DFT results

- amorphous Al2O3 surface with OH at an areal density of 7.2 nm⁻², surface Al atom (bonded to 5 O, and to O of the adsorbate; 1.9 Å below the adsorbate-free surface's top heavy atom) beside intact adsorbed HCOOH, surface coverage 0.90 nm⁻²: r²SCAN ΔSCF on r²SCAN+rVV10 geometries (remark: one small patch, and a learned potential made the glass; the surface is metastable, as it has a lower form; its calibration, in a metal, may not carry over; at best metastable, as a reacted form is lower) Al 2p3/2 core ionization energy (relative to the vacuum level of the surface with no adsorbate, calibrated using one experimental peak) 80.11 eV
- pristine NiAl (110) facet, Al atom (bonded to 3 C, and to 2 Ni and Al of the surface) of intact adsorbed AlMe3, surface coverage 1.08 nm⁻²: r²SCAN ΔSCF on r²SCAN+rVV10 geometries (remark: its lab check passed, but had no case like this; its calibration, in a metal, may not carry over) aluminum 2p3/2 electron binding energy below the Fermi level after calibration against a single experimental peak 72.35 eV